{"compound": "tetragonal Hf3ZrGe4Sb4", "space_group": "I4mm", "system": "1 GPa", "method": "r2SCAN+SOC", "density of states within about 0.4 eV of the Fermi level [states/eV per atom]": 0.326}